Simulation summary

- SiO₂ on (111) silicon, Si atom (bonded to 1 O at 1.67 Å and 3 Si at 2.33 to 2.42 Å; 1.0 Å into the Si from the interface) in a stack: r²SCAN ΔSCF on HSE06 geometries (remark: atoms' shifts narrowly missed their lab check; one small model of the interface; the frozen core made Si's shifts 12% too large in test molecules) core-level Si 2p binding-energy shift (relative to the mean line inside the Si) 0.96 eV